GW (G0W0@PBE) predicts that SnSiO4 in Cmmm (+0.5% uniaxial strain along [001]) has a calculated smallest direct gap of 3.653 eV.